When the gas-phase dissociation SiEt2Cl2⁻ → SiEtCl2⁻ + C2H5 is calculated with ωB97M-V//ωB97X-D3(BJ) (remark: not checked against measurements; the ion is at best metastable), the energy of dissociation at 0 K is 1.45 eV.

When SiHBrI⁺ formation from gaseous SiHBr2I⁺ by neutral loss of Br is calculated with ωB97M-V//ωB97X-D3(BJ) (remark: not checked against measurements), the energy of dissociation at 0 K is 1.57 eV.

When the gas-phase reaction CoHF2⁻ → CoF2⁻ + H is calculated with ωB97M-V//ωB97X-D3(BJ) (remark: not checked against measurements), the energy of dissociation at 0 K is 2.24 eV.

When the gas-phase dissociation SiClBr⁺ → SiBr + Cl⁺ is calculated with ωB97M-V//ωB97X-D3(BJ) (remark: not checked against measurements), the energy of dissociation at 0 K is 8.03 eV.

We ran ωB97M-V//ωB97X-D3(BJ) on the gas-phase dissociation Nb(NtBu)Cl2⁺ → NbCl2 + NtBu⁺ (rearranged) (remark: not checked against measurements) and found that its energy of dissociation at 0 K is 3.60 eV.

When the gas-phase dissociation SiMe(OH)2⁺ → SiMe(OH) + OH⁺ is calculated with ωB97M-V//ωB97X-D3(BJ) (remark: not checked against measurements), the energy of dissociation at 0 K is 10.56 eV.

We ran ωB97M-V//ωB97X-D3(BJ) on the gas-phase dissociation InH2(NMe3)⁺ → InH2 + NMe3⁺ (remark: not checked against measurements) and found that its energy of dissociation at 0 K is 3.09 eV.

We ran ωB97M-V//ωB97X-D3(BJ) on the gas-phase dissociation Se(NMe2)⁺ → Se⁺ + NMe2 (remark: not checked against measurements) and found that its energy of dissociation at 0 K is 4.41 eV.

We ran ωB97M-V//ωB97X-D3(BJ) on the gas-phase dissociation Si(GeH3)(OMe)3⁻ → Si(OMe)3⁻ + GeH3 (remark: not checked against measurements; the ion is at best metastable) and found that its energy of dissociation at 0 K is 1.22 eV.

When CF2Br⁺ formation from gaseous CHF2Br⁺ by neutral loss of H is calculated with ωB97M-V//ωB97X-D3(BJ) (remark: not checked against measurements), the energy of dissociation at 0 K is 1.65 eV.

When the gas-phase dissociation TeMeBr⁺ → TeMe + Br⁺ is calculated with ωB97M-V//ωB97X-D3(BJ) (remark: not checked against measurements), the energy of dissociation at 0 K is 5.55 eV.

When loss of O⁺ from gas-phase SeO2(OH)2⁺ leaving neutral SeO(OH)2 is calculated with ωB97M-V//ωB97X-D3(BJ) (remark: not checked against measurements), the energy of dissociation at 0 K is 4.88 eV.

We ran ωB97M-V//ωB97X-D3(BJ) on the gas-phase dissociation CoCl2(tmeda)⁺ → CoCl(tmeda)⁺ + Cl (tmeda: tetramethylethylenediamine) (remark: not checked against measurements) and found that its energy of dissociation at 0 K is 1.83 eV.

When the gas-phase dissociation ZnCl(iPr-amd)⁻ → Zn(iPr-amd)⁻ + Cl (iPr-amd: N,N'-diisopropylacetamidinato) is calculated with ωB97M-V//ωB97X-D3(BJ) (remark: not checked against measurements), the energy of dissociation at 0 K is 3.87 eV.

We ran ωB97M-V//ωB97X-D3(BJ) on the gas-phase dissociation TaCpCl4⁻ → TaCl4⁻ + Cp (remark: not checked against measurements; a ground state's spin is unsure) and found that its energy of dissociation at 0 K is 3.39 eV.

When the fragmentation of gas-phase Ni(CO)2(PH3)⁺ to PH3⁺ and neutral Ni(CO)2 is calculated with ωB97M-V//ωB97X-D3(BJ) (remark: not checked against measurements; unsure, as CCSD(T) disagrees; the double hybrid and the other functionals disagree), the energy of dissociation at 0 K is 4.04 eV.